Calculated properties

monoclinic CaP5 [P21/m]
functional: r2SCAN meta-GGA
volume: 20.7 A^3/atom

hexagonal LaMnNi4 [P-6m2]
functional: r2SCAN meta-GGA
volume: 14.7 A^3/atom